First-principles data

Calculations on Mo on Ge's site in rutile GeO2 (P42/mnm) (charge +1, spin 1/2, about D2h symmetry) with r²SCAN on HSE06 geometries yield a net spin on all the Ge atoms of 0.06 electrons, a net spin on all the Mo atoms of 0.81 electrons and a net spin on all the O atoms of 0.13 electrons.

Calculations on the (O_i + N_Ge) complex in Ge (charge 0, S = 1/2, close to C1 site symmetry, experimental lattice parameters) with r²SCAN on HSE06 geometries yield a net spin on all the Ge atoms of 0.89 electrons, a net spin on all the N atoms of 0.10 electrons and a net spin on all the O atoms of 0.01 electrons.